Computed values

Formula & System & Theory & Remark & Result \\
\hline
elementary step CH2C* → CHC* + H* on I-covered Ir(111) with 3.9 preadsorbed I atoms per nm² & slab area 1.03 × 10⁻¹⁴ cm² per cell & harmonic transition-state theory on r²SCAN+rVV10//rev-vdW-DF2 & the same calculation in rev-vdW-DF2 missed its lab check on clean surfaces' barriers & log10 of the forward rate constant in s⁻¹ at 200 °C -1.8; log10 of the forward rate constant in s⁻¹ at 300 °C 0.9; log10 of the forward rate constant in s⁻¹ at 400 °C 2.8; log10(k_rev/s⁻¹) at 300 °C, per site at unit coverages 6.5 \\
aqueous cleavage of the Si-Si bond of SiH(OH)-SiH2 in the ring SiH(OH)(SiH2)4 (a cluster model of amorphous silicon) by water & competing associative path, not the lowest found, 3 extra explicit waters, pure water & LC-ωPBE-D3(BJ)/SMD//B3LYP-D4 & this method missed its lab check & Gibbs energy of activation at 25 °C taken as the largest increase from the reactants or any preceding minimum 100.8 kJ/mol \\
InGaZnO4 (R3m) with Mg on 25% of the Zn sites (3.1×10²¹ cm⁻³) & crystal with Ga and Zn in separate layers, periodic array of neutral dopants, at the undoped r2SCAN lattice, no spin-orbit coupling & TASK on r²SCAN geometries & not checked against measurements & number of free carriers per dopant atom in the host bands 0.00 \\
gaseous HfF2(OH)2 & name: difluorodihydroxohafnium & binary-encounter-Bethe (BEB) theory on Hartree-Fock orbitals with an ωB97M-V threshold & not checked against measurements; Hartree-Fock's electronic state may differ from DFT's & Maxwellian electron-impact ionization rate coefficient at T_e = 2 eV 4e-17 m³/s; Maxwellian electron-impact ionization rate coefficient at T_e = 3 eV 5.5e-16 m³/s; Maxwellian electron-impact ionization rate coefficient at T_e = 5 eV 5.5e-15 m³/s; Maxwellian electron-impact ionization rate coefficient at T_e = 10 eV 4e-14 m³/s \\